DFT results

Q: What does r²SCAN+rVV10 give for the etch step (*Si)SiCl3 + HF(g) + H2O(g) → *SiH + H2O(g) + SiCl3F(g) (HF breaking the last Si-Si back bond, with H2O as the proton's relay) on Si(111), with one H on each top Si atom (1.15 nm² cell) (remark: the saddle covers only a later part of the step)?
A: The zero-point correction to the activation barrier (from the adsorbed state) is -0.03 eV and the zero-point correction to the transition-state energy (relative to the separated reactants) is 0.12 eV.

Q: What does r²SCAN+rVV10 give for the etch step (*O)3SiF + SF4(g) → (*O)2SiF2 + *OSF3 (SF4 breaking the Si-O back bond) on α-cristobalite SiO2(101) with 4.9 single silanols per nm² (1.63 nm² cell)?
A: The zero-point correction to the activation barrier (from the adsorbed state) is -0.01 eV, the zero-point correction to the transition-state energy (relative to the separated reactants) is 0.01 eV, the zero-point correction to the adsorption energy before reaction is 0.02 eV and the zero-point correction to the reaction energy (from the separated reactants to the product) is 0.03 eV.